At the r2SCAN+rVV10 level, Tl2Zr(BO3)2 (R-3m, no. 166) shows an EFG V_zz (Tl) of 8.23 ×10²¹ V/m², a quadrupole asymmetry parameter for thallium of 0.00, an EFG V_zz (Zr) of 2.57 ×10²¹ V/m², a quadrupole asymmetry parameter for zirconium of 0.00, a magnitude of C_Q(Zr) of 10.9 MHz and a frequency of the uppermost Zr NQR line of 3.27 MHz.
At the r²SCAN level, Na[B(OH)3][B3O3F2(OH)2] (P-1, no. 2) shows an EFG V_zz (Na) of -0.54 ×10²¹ V/m², a quadrupole asymmetry parameter for sodium of 0.87, a magnitude of C_Q(Na) of 1.37 MHz and a frequency of the uppermost Na NQR line of 0.766 MHz.